First-principles data

With r²SCAN, we obtain for AuNi4Sc5 (space group #123) an absorption of a small sphere in water (400 to 700 nm) of 21 μm²/μm³ and an absorption of a small sphere in water (700 to 1350 nm) of 9.3 μm²/μm³.